Simulation summary

We ran MACE-MPA-0 (machine-learned potential) on Mn7Cr (space group #139) and found that its bulk modulus is 87 GPa. We ran PBEsol+U on a sheet of ZnCl2 (+1.5% biaxial strain in its plane) and found that its energy relative to the unstrained cell is 2.778 meV/atom and its mean in-plane stress, positive in tension is 0.914 N/m. When TaAl8 (space group I4/mmm) is calculated with PBEsol, the density is 4.540 g/cm³, the mean distance to the nearest neighbour is 2.786 Å, the lattice constant a is 8.701 Å, the lattice constant c is 3.834 Å and the mean distance from the Al site to its 12 nearest neighbours is 2.842 Å. When CBr3F3Si (space group #12) is calculated with rVV10, the volume is 22.8 Å³ per atom. We ran PBEsol on W (space group #139) (remark: doubtful: the cell is unstable against strain in DFT) and found that its elastic constant C11 is 503.9 GPa, its elastic constant C12 is 200.4 GPa, its elastic constant C13 is 235.4 GPa, its elastic constant C33 is 404.9 GPa and its elastic constant C44 is 33.10 GPa. We ran AM05 on Si2CGe (space group #35) ([001] axis strained uniaxially by +1%) and found that its density of states within about 0.4 eV of the Fermi level is 0.065 states/eV per atom. When Sb2GaP3 (space group Immm) is calculated with PET-OMat-S (machine-learned potential), the energy of formation is 0.09 eV per atom. When chalcopyrite MgGeP2 is calculated with LAK, the energy of formation is -0.42 eV per atom. When C2H6Zn (space group #14) is calculated with LDA (remark: without LO-TO splitting), the top optical phonon is 3009 cm⁻¹. We ran SCAN+rVV10 on Sr3Zn4Si2 (space group #12) ((001) biaxial strain, ε = +2.25%) and found that its density of states within about 0.2 eV of the Fermi level is 0.434 states/eV per atom. When InSnSb (space group #186) is calculated with MACE-MPA-0 (machine-learned potential), the elastic constant C44 is 20.77 GPa, the Poisson's ratio (Hill average) is 0.287, the longitudinal speed of sound in a polycrystal is 2.637 km/s, the transverse speed of sound in a polycrystal is 1.442 km/s and the elastic Debye temperature is 152.6 K. We ran rigid-ion Morse (force field) on MgTiO3 (space group #155) (ordered, space group R32, 75% unlike pairs) and found that its energy relative to the R-3 order with 25% unlike pairs is 7.098 meV/atom. We ran PET-OMAD-S (machine-learned potential) on YPd2Zn (space group #166) and found that its shear modulus (Hill average) is 34.93 GPa, its Young's modulus (Hill average) is 93.32 GPa, its energy relative to the Pmma structure is -71.34 meV/atom, its Poisson's ratio (Hill average) is 0.336, its longitudinal speed of sound in a polycrystal is 4.084 km/s and its transverse speed of sound in a polycrystal is 2.031 km/s. When Pd5Hg (space group #123) is calculated with r²SCAN (remark: doubtful), the density of states within about 0.2 eV of the Fermi level is 1.208 states/eV per atom. We ran vdW-DF-cx on Co3Pt2Cu (space group #12) (remark: doubtful: it includes the strain energy of another functional's geometry) and found that its energy of formation is -0.02 eV per atom. When CdCl3 (space group #5) is calculated with r²SCAN (remark: doubtful: it relaxed to a cell whose proportions differ from the given one's by over 8%), the volume is 28.8 Å³ per atom.